[MACE-MPA-0 (machine-learned potential)] YAl3N4(100) surface (C2/m, monoclinic), 14.8-Å-thick slab: surface energy = 1.73 J m-2
[PBEsol] In2GaN2As(11-20) surface (P3m1, trigonal), 7.2-Å-thick slab: surface energy = 0.39 J m-2
[r²SCAN] rock-salt yttrium monosulphide(001) surface (Fm-3m, cubic), 21.8-Å-thick slab: surface energy = 0.67 J m-2
[PBE] Li5Sn2 (R-3m), (0001) surface, 6.6 Å film: surface energy = 0.67 J m-2
[optB88-vdW] LaSbTe (P4/nmm), (101) surface, 7.9 Å film (remark: doubtful: it includes the strain energy of another functional's geometry): surface energy = 0.72 J m-2
[PBEsol] ZrTiN2 (C2/m), (010) surface, 9.3 Å film: surface energy = 2.70 J m-2
[PET-MAD-S 1.6 (machine-learned potential)] HfZr2N3(100) surface (C2/m, monoclinic), 20.6-Å-thick slab: surface energy = 1.39 J m-2
[PBEsol] YSc2InN4(100) surface (I-4m2, tetragonal), 4.6-Å-thick slab: surface energy = 1.00 J m-2